Formula; Symmetry; Functional; Calculated Eg [eV]
Ba2V5O9; P4/mmm; hybrid DFT (HSE06); 0.96